First-principles data

| Crystal | System | Functional | Remark | Result |
|---|---|---|---|---|
| interstitial In near a-SiO2 on a-InGaZnO4, model 2 | amorphous SiO2 layer, 0.6 Å away from interface 1, bonded to 6 oxygen atom(s) when the charge is +3 and 6 when it is +1 | TASK | one site in one model; includes a wider rearrangement of the stack; not converged with the cell's size; the same calculation in HSE06 missed its lab check | transition level above valence band of amorphous InGaZnO4 (+3/+1) 1.71 eV |
| C substituting for O, with H added, near the a-HfO2/a-InGaZnO4 interface | 1.0 Å into the a-InGaZnO4 from interface 2 | DFT-HSE06 | one site in one model; one charge is only metastable; the passivant doesn't stay bonded at the defect; includes a wider rearrangement of the stack; an unsure charge correction; this method missed its lab check | transition level above valence band of amorphous InGaZnO4 (+7/+6) 3.97 eV; transition level above valence band of amorphous InGaZnO4 (+5/+4) 4.23 eV |
| extra F atom at an interstitial site near the amorphous Al2O3/amorphous InGaZnO4 interface | amorphous Al2O3 layer, 0.2 Å away from interface 1, bonded to 2 aluminum atom(s) when the charge is +1 and 3 when it is -1 | HISS | one site in one model; a metastable level in HSE06; includes a wider rearrangement of the stack; the same calculation in HSE06 missed its lab check | transition level above valence band of amorphous InGaZnO4 (0/-1) 1.16 eV |